Computed values

According to HSE06 on r2SCAN+rVV10 geometries, a CuBiP2Se6 monolayer with the CuInP2S6 prototype structure (relaxed from a polar start, dipole pointing up) (remark: not checked against measurements; another form is lower than the polar one) has an out-of-plane polarization P_2D (positive upward) of 2.55 pC/m and an electrostatic potential offset of the upper vacuum from the lower vacuum of 0.288 V.
According to HSE06 on r2SCAN+rVV10 geometries, an α-In2Se3-type In2S2Se monolayer ordered S-In-S-In-Se upward (relaxed starting from the polar arrangement, bottom metal 4-fold, top metal 6-fold coordinated) (remark: not checked against measurements; another form is lower than the polar one) has an out-of-plane polarization P_2D (positive upward) of -12.99 pC/m and an electrostatic potential offset of the upper vacuum from the lower vacuum of -1.467 V.
According to HSE06 on r2SCAN+rVV10 geometries, α-In2Se3-type monolayer Ga2SeTe2 (Se-Ga-Te-Ga-Te, bottom to top) (relaxed starting from the polar arrangement, bottom metal 4-fold, top metal 6-fold coordinated) (remark: not checked against measurements; rough, as the gap is nearly or fully closed; the polar form is unstable; another form is lower than the polar one) has an out-of-plane polarization P_2D (positive upward) of -6.33 pC/m and an electrostatic potential offset of the upper vacuum from the lower vacuum of -0.715 V.